Computed values

| Formula | Symmetry | Case | Theory | Remark | Result |
|---|---|---|---|---|---|
| α-Al2O3 | R-3c | F on O's site, charge 0, spin 1/2, about C2 symmetry, nucleus: Al with 1 F at 1.78 Å and 5 O at 1.85 to 1.97 Å, 2.96 Å from the atom with the most spin, mean of 2 alike | PBEsol on HSE06 geometries | this charge is never the stable one | ²⁷Al quadrupolar coupling constant -2.73 MHz; atomic spin population (Voronoi partitioning) 0.011 electrons |
| single H atom trapped in an O vacancy in low-density amorphous InGaZnO4 (5.53 g cm⁻³) | - | charge: -1, H–Zn bonds: 1.69 Å and 1.69 Å, nearest O to H: 2.74 Å | r²SCAN | a learned potential made the glass; this method's wavenumbers just missed their lab check | highest harmonic wavenumber of H 1533 cm^-1; QTAIM charge of H -0.45 e |
| single interstitial Cu atom in a-Si3N4 | - | q = -1, E_F = E_g/2 above the VBM, average of the lowest-energy sites of all cells | PBEsol on r2SCAN geometries | not checked against measurements; a learned potential made the glass; the guest binds to a flaw of the glass in some cells | E_sol vs. bulk Cu 1.55 eV; solution energy (atomic Cu reference) -2.53 eV |
| clean NiSi(010) (Pnma setting, b the shortest axis) | - | C atom (in C2H5Ga; bonded to 3 H and C) of reacted GaEt3 (split into C2H5Ga (on Ni) and 2 × C2H5 (on Si)), adsorbed at an areal density of 0.89/nm² | r2SCAN ΔSCF on r2SCAN+rVV10 geometries | not checked against measurements; the thin slab distorts; the surface is metastable, as it has a lower form; other products may be lower | ΔE_B(C 1s) relative to C bonded to 3 H and C in GaEt3(g), after adding the adsorbate-free surface's work function Φ -0.63 eV; initial-state part of the C 1s shift (relative to C bonded to 3 H and C in gaseous GaEt3, after adding the adsorbate-free surface's work function) 1.10 eV; final-state (screening) part of the C 1s shift (relative to C bonded to 3 H and C in gaseous GaEt3, after adding the adsorbate-free surface's work function) -1.73 eV |
| amorphous SiO2 with a methylated surface, used as a model of SiOCH, having 2.8 Si-CH3 and 1.4 OH per square nanometer | - | reaction O-[C3H9Si]* + SiH2(NEt2)2 → O-SiH2(NEt2)* + [C3H9Si]NEt2 (SiH2(NEt2)2 = bis(diethylamino)silane) at a full inhibitor layer of (dimethylamino)trimethylsilane (bound by SiMe3(NMe2) + H* → SiC3H9* + C2H7N; 0.7 per nm²), 1.45 nm² slab cell, gas phase at 10 Pa | transition-state theory on rev-vdW-DF2//r2SCAN+rVV10 | not checked against measurements; an unconfirmed saddle; one patch of a glass that a learned potential made; the slab may have a lower form; with estimated vibrations | log10(k/s⁻¹) from the adsorbed state at 250 °C -6.7 |
| freestanding (011)-oriented ZrO2 thin film 8 cation layers thick, cut from the ferroelectric orthorhombic Pca2_1 phase | - | polar c axis, coverage of 5 H2O per 38 Å² on each face | one-shot HSE06 on r2SCAN+rVV10 orbitals and geometries | not checked against measurements; some molecules are loosely bound and turn easily; sensitive to the arrangement of H; the k-mesh can miss a band edge | depth of the bulk conduction band minimum below the vacuum level of the positive polar face 0.38 eV; depth of the bulk conduction band minimum below the vacuum level of the negative polar face 2.45 eV |
| alpha-AlF3 | R-3c | Be_Al center | DD-RSH-CAM | a lower state may be missing; this method missed its lab check on levels | free-to-bound emission linewidth at room temperature (electron capture in charge state 0) 1.04 eV |
| the aqueous cleavage of the Al-O bond of Al(OH)2(H2O)-OSi(OH)3 (a cluster model of a silicate of Al) by water (helped by NH3) | - | 3 further explicit waters, etchant at 1 mol/L, hydrolysis | ωB97M-V/SMD//B3LYP-D4 | this method missed its lab check; the change with temperature is unreliable; the metal has fewer neighbors than in many solids, so may react far more easily than its film; the metal may hold too few waters; ωB97M-V's barriers on metals are below measured ones; forms with a further bridge, which can be much lower, were left out | ΔG‡ at 80 °C (maximum rise in G from the reactants or any prior minimum) 83.6 kJ/mol; log10 of the Eyring rate constant per bond (s⁻¹) at 80 °C and 1 M etchant 0.5 |